Computed values

When ordered Hf$_{0.25}$Ti$_{0.75}$P (P3m1) is calculated with r²SCAN, the colour CIELAB (L*) is 75, the colour CIELAB (a*) is 3, the colour CIELAB (b*) is 3 and the colour CIELAB (C*) is 5. When Ba$_8$Pt$_2$AuIn (P2/m) is calculated with r²SCAN, the mean Bader basin volume (Ba) is 43.7 Å³, the mean Bader basin volume (Pt) is 50.9 Å³, the mean Bader basin volume (Au) is 54.0 Å³ and the mean Bader basin volume (In) is 78.7 Å³. We ran r²SCAN on La$_2$Au$_4$GaSn$_3$ (P$\bar{4}$m2) and found that its absorption of a small sphere in water (400 to 700 nm) is 16 μm²/μm³ and its absorption of a small sphere in water (700 to 1350 nm) is 6.6 μm²/μm³. When germane (P2$_1$2$_1$2$_1$) is calculated with HSE, the computed band gap is 7.2 eV.